Simulation summary

orthorhombic Cd2SSe in No. 24, neutral Se monovacancy (site 2 of 2), pure-element reservoirs, 32-atom supercell
functional: GGA-PBEsol
ΔEf: 2.75 eV

tetragonal Zr3Nb3C2N4 in No. 99, neutral Nb monovacancy (site 2 of 3), pure-element reservoirs, 48-atom supercell
functional: r2SCAN meta-GGA
remark: doubtful
ΔEf: 3.29 eV

orthorhombic RhPtPdSn in No. 47, neutral Sn monovacancy, pure-element reservoirs, 32-atom supercell
functional: vdW-DF-C09
remark: doubtful: it includes the strain energy of another functional's geometry
ΔEf: 4.04 eV

orthorhombic K2LiSb in No. 63, neutral K monovacancy, pure-element reservoirs, 32-atom supercell
functional: DFT-LDA
remark: doubtful: it includes the strain energy of another functional's geometry
ΔEf: 2.02 eV

In3Ga3As2Sb4 in P3m1, neutral In interstitial, 36-atom cell, from the pure elements
functional: DFT-LDA
remark: doubtful: it includes the strain energy of another functional's geometry
ΔEf: 1.12 eV

triclinic VPt2S4Te2 in No. 2, neutral Pt monovacancy, pure-element reservoirs, 36-atom supercell
functional: r2SCAN+D3(BJ)
ΔEf: 3.66 eV

monoclinic Cd3Hg4ZnTe8 in No. 6, neutral Te monovacancy (site 6 of 8), pure-element reservoirs, 32-atom supercell
functional: PET-MAD-S 1.6 (machine-learned potential)
ΔEf: 1.96 eV

trigonal Sn4S3Se2Te3 in No. 156, neutral S-on-Sn antisite defect (site 2 of 4), pure-element reservoirs, 36-atom supercell
functional: r2SCAN+D3(BJ)
ΔEf: 1.40 eV